First-principles data

At the r²SCAN level, MgZn2HgSe4 [Fmm2, no. 42] shows an energy per atom referenced to the I-4 atomic arrangement of 6.716 meV atom⁻¹.
At the BLYP level, In6P3AsSb2 [P3m1, no. 156] (-1% [0001] uniaxial strain) shows a calculated electronic band gap of 0.00 eV.
At the PBEsol+DMFT level, Mn2Ni4PtPd [Pmmm] (+1.5% biaxial strain in the (001) plane) shows a max. long-lived d moment (PM state) of 3.752 μ_B and a largest instantaneous d-shell moment m_inst of 3.877 μ_B.
At the r²SCAN level, Ti2TaV3C4 [P-3m1, no. 164] (under 16 GPa) shows a density of states within about 0.2 eV of the Fermi energy of 0.424 states/eV per atom, a spin polarisation of the electronic states near the Fermi level of 11.26 % and a maximum local spin moment of 0.716 μ_B.
According to HSE, Hf3Pt [Pm-3n, no. 223] has an E_f of -0.55 eV/atom.
According to HSE06+D3(BJ), As5P3 [P1, no. 1] (P1 ordering, 58% unlike pairs) has a calculated min. direct gap of 0.408 eV.
According to GGA-PBEsol, Pd3Ag2Pb [Cmmm, no. 65] has a lowest zone-centre optic mode frequency (negative when imaginary) of 76.67 1/cm.
According to HSE, Ba5Sb2OSe [P4/mmm] has a calculated electronic band gap of 1.17 eV.